{"formula": "Au₅Ta", "sg": "C2/m, No. 12", "case": "(100)-oriented surface, d_slab = 17.9 Å", "xc": "PBEsol", "surface energy γ [J m⁻²]": 1.14}
{"formula": "Cs2MgI4", "sg": "I4/mmm", "case": "(100) surface, 11.6 Å film", "xc": "PBEsol+D3", "remark": "doubtful: it includes the strain energy of another functional's geometry", "surface energy γ [J m⁻²]": 0.24}
{"formula": "Al₄Mo₂Sc", "sg": "I4/mmm, No. 139", "case": "(101)-oriented surface, d_slab = 12.3 Å", "xc": "HSE06", "remark": "doubtful: it includes the strain energy of another functional's geometry", "surface energy γ [J m⁻²]": 1.90}
{"formula": "AuCa₂Pt", "sg": "Amm2, No. 38", "case": "(010)-oriented surface, d_slab = 5.8 Å", "xc": "HSE06", "remark": "doubtful: it includes the strain energy of another functional's geometry", "surface energy γ [J m⁻²]": 0.92}